Calculated properties

When the reaction [C8H17O3P]H* + Hf(NMe2)4 → [C8H17O3P]Hf(NMe2)3* + HNMe2 (Hf(NMe2)4 = tetrakis(dimethylamido)hafnium) at a full inhibitor layer of octylphosphonic acid (bound by OctPO3H2 + OH* → PC8H18O3* + H2O; 4.1 per nm²) on a-SiO2 with an OH site density of 4.1 sites/nm² (1.45 nm² cell) is calculated with ωB97M-V//r2SCAN+rVV10 (remark: not checked against measurements; one patch of a glass that a learned potential made; the slab has a lower form), the saddle-point energy relative to the isolated reactants is 0.54 eV and the surface reaction barrier starting from the adsorbed state is 1.50 eV.
When the reaction HfCl4 → HfCl3* + Cl* at a full inhibitor layer of butyl(dimethylamino)dimethylsilane (bound by SiMe2(nBu)(NMe2) + H* → SiC6H15* + C2H7N; 2.5 per nm²) on amorphous HfO2 with 6.7 OH per nm² (1.19 nm² cell, gas at 10 Pa) is calculated with transition-state theory on ωB97M-V//r2SCAN+rVV10 (remark: not checked against measurements; from a constrained structure, not a true saddle; in the adsorbed product the ligand only bridges to the surface; one patch of a glass that a learned potential made; other bonds change too; the top may be a constrained point on the way into the layer; the top of the way in, as none of the reaction's own was located; with estimated vibrations), the log10 of the backward rate constant (s⁻¹) at 250 °C is -11.8.